Simulation summary

compound & case & method & remark & result \\
\hline
subsurface P interstitial in Mo(110) & 1.8 P atoms/nm², lowest-energy site within 2.15 Å below the surface & rev-vdW-DF2 & metastable, as a structure with a displaced host atom lies over 1 eV lower & height of P above the clean surface's top atoms -2.11 Å; distance from P to the nearest Mo 2.16 Å; Bader charge of P -0.79 e \\
transition state for P penetration into the Si-terminated Mo$_3$Si(110) surface & 1.5 P/nm², most stable surface site ↔ most stable subsurface site within the top 2.15 Å & rev-vdW-DF2 & the saddle leads to a state with a displaced host atom & height of P above the clean surface's top atoms -0.38 Å; distance from P to the nearest Mo 2.28 Å; distance from P to the nearest Si 2.31 Å; Bader charge of P -0.88 e \\
adsorbed P on the stepped (10$\bar{1}$5) face of Ru & most favorable site, 1.0 P atoms nm⁻² & rev-vdW-DF2 & - & height of P above the clean surface's top atoms 0.35 Å; distance from P to the nearest Ru 2.36 Å; Bader charge of P -0.24 e \\